First-principles data

Within DFT (LDA), orthorhombic PdAgAuSe in Amm2, no. 38 (1 + 1 superlattice) is found to have a density of states N(E) averaged over approximately E_F ± 0.4 eV of 0.321 states/eV per atom.
tetragonal SrSnN2 in I-42d, no. 122 was studied in DFT-HSE06, where its mass density equals 5.724 g/cm^3, its mean distance to the closest neighbouring atom equals 2.195 Å, its length of lattice vector a equals 5.890 Å, its c lattice constant equals 7.839 Å and its avg. distance from Sr to its 4 NNs equals 2.577 Å.
Within LDA+SOC, tetragonal USbSe in P4/nmm, no. 129 is found to have a density of states N(E) averaged over approximately E_F ± 0.4 eV of 1.883 states/eV per atom, a largest on-site spin moment of 1.638 μ_B and a largest single-atom μ_orb (magnitude) of 2.046 μ_B. As measured, it has an ordered moment of 1.5 μB (ZrSiS type, for U).
Within SOGGA, NiAs-type IrSn in P63/mmc, no. 194 is found to have an E_form of -0.23 eV/atom.